Simulation summary

GW (G0W0@PBE) gives rhombohedral KNbO3 (R3m) (+0.5% uniaxial strain along [11-20]) a calculated band gap Eg of 3.7 eV.